With RPBE, we obtain for Mg at the Σ13 (431)[1̄11] symmetric tilt grain boundary in fcc Cu (one impurity atom per 0.98 nm²) (remark: the same calculation in r2SCAN missed its lab check) an E_seg at the most favorable segregation site, relative to a substitutional site in bulk Cu (negative if bound) of -0.64 eV.